Calculated properties

In vacancy with added H near the amorphous HfO2/amorphous In2O3 interface (in the amorphous In2O3, 0.8 Å away from interface 1) was studied in HISS (remark: one site in one model; shallow levels aren't counted; includes a wider rearrangement of the stack), where its thermodynamically stable charge state with EF at the valence band maximum of amorphous In2O3 equals 3 e and its stable charge state with the Fermi level at the conduction band minimum of a-In2O3 equals -2 e.